Simulation summary

formula  space group  case  theory  remark  result
TeSe₃O  P1  -2% equibiaxial strain in (010)  DFT-HSE06  -  a 4.409 Å; unit-cell edge length b 6.536 Å; unit-cell parameter c 10.24 Å; mass per unit volume 4.429 g/cm³; mean nearest-neighbor separation 2.165 Å; shortest Te–neighbor distance in the first coordination shell 1.830 Å
GeN  Pnnm  -  DFT (LDA)  doubtful  total (electronic + ionic) dielectric constant 11